First-principles data

We ran DD-RSH-CAM on Nb at the W position in WMg3O6 (R-3, rhombohedral) (site 3a at 0 0 0) and found that its donor level (+/0) above E_v is 1.82 eV, its donor level (+/0) below E_c is 4.52 eV, its acceptor level (0/−) above E_v is 2.05 eV and its acceptor level (0/−) below E_c is 4.28 eV.

When a missing Ba atom in BaGeTeO6 (P312, trigonal) is calculated with HSE06 hybrid DFT, the transition level (4+/3+) above E_v is 0.70 eV and the transition level (4+/3+) below E_c is 4.32 eV.